r²SCAN-D4//ωB97X-D3(BJ) predicts that the gas-phase dissociative electron attachment e⁻ + SiF2(OMe) → SiF(OMe) + F⁻ (remark: not checked against measurements) has a 0 K thermochemical threshold energy of 1.46 eV.
transition-state theory on rev-vdW-DF2//r²SCAN+rVV10 gives the reaction HfCl4 → HfCl3* + Cl* on bare amorphous HfO2 (1.19 nm² cell, gas at 10 Pa) (remark: this method missed its lab check on sticking probabilities; an unconfirmed saddle; one patch of a glass that a learned potential made; other bonds change too; the adsorbed molecule has a nearly broken bond; the product can fall back, so it assumes a further step that takes 1 s; with estimated vibrations) a log10 of the net rate per site in s⁻¹ at 150 °C, ignoring competing reactions of 3.1, a log10 of the net rate per site in s⁻¹ at 250 °C, ignoring competing reactions of 2.6, a log10 of the net rate per site in s⁻¹ at 350 °C, ignoring competing reactions of 2.2 and a log10 of the net rate per site in s⁻¹ at 450 °C, ignoring competing reactions of 1.9.
RPBE//rev-vdW-DF2 predicts that cleavage of fluorine from surface-bound SiFN(CH3)2, with SiN(CH3)2 and F both staying adsorbed, on tetragonal MoSi2(112) terminated by silicon (remark: the surface itself rearranges) has a transition-state energy relative to the adsorbed reactant of 0.78 eV.
r²SCAN+rVV10 gives lone tungsten atom on a free-standing one-layer 1T-TiS2 membrane with two S vacancies, one in each face and as near each other as possible (remark: this method missed its lab check; the empty opening is metastable) a penetration transition-state energy vs. free atom of -3.96 eV, an energy change on moving one W atom from the bulk to the transition state for crossing the sheet of 4.40 eV and an energy change from an adatom on the pristine sheet to the transition state for crossing the sheet of 1.45 eV.
PBEsol ΔSCF on r²SCAN+rVV10 geometries predicts that a surface Ru atom (bonded to 6 Al and 4 Ru, and to 3 C of the adsorbate; 0.2 Å above the adsorbate-free surface's top heavy atom) beside reacted MgCp2 (split into C5H5Mg (on Al and Ru) and C5H5 (on Ru)) on clean (110) surface of RuAl (coverage 1.00 per nm²) (remark: its lab check passed, but had no case like this; other products may be lower) has a ΔE_B(Ru 3d5/2) relative to the substrate line of 0.60 eV.
r²SCAN gives an O atom (of a hydroxyl; neighbours Zn at 1.92 Å (which has 4 O), Zn at 1.99 Å (5 O); H at 0.964 Å; 0.96 Å from the defect) at interstitial H (charge +1; as a hydroxyl; nearest metals Zn at 2.4 Å, Zn at 2.5 Å, Zn at 2.7 Å, Ga at 3.1 Å and Ga at 3.1 Å) in amorphous 1:2:1 indium-gallium-zinc oxide (remark: not checked against measurements; a learned potential made the glass; without the cell's charged background, about 0.2 eV higher per unit of positive charge; with the core hole its sign may differ) an initial-state O 1s core-level binding energy shift relative to the O average in the defect-free film of 0.48 eV and an initial-state contribution to the O 1s binding energy shift, referenced to the same atom with no defect present of 0.73 eV.
scalar-relativistic CCSD(T) predicts that an isolated neutral Be–K atom pair (lowest electronic state found, relative to the separate atoms) (remark: not checked against measurements) has an interatomic potential at 0.07 Å of 9812.2 eV, an interatomic potential at 0.1 Å of 5829.3 eV, an interatomic potential at 0.125 Å of 4114.6 eV, an interatomic potential at 0.15 Å of 3061.0 eV, an interatomic potential at 0.2 Å of 1873.8 eV and an interatomic potential at 0.25 Å of 1230.3 eV.
r²SCAN molecular dynamics gives a recoiling Mo atom in molybdenum disulfide (2H polytype, bonded to 6 S, 150-atom cell at 0 K, at r2SCAN+rVV10's lattice, kicked about 3° off the line of one of its bonds, towards that neighbour, 3° from pointing at a bonded neighbour, 130° from the c axis, on a line that passes 0.1 Å from the S atom 2.4 Å ahead) (remark: not checked against measurements) a threshold displacement energy for any permanent damage of 16.4 eV.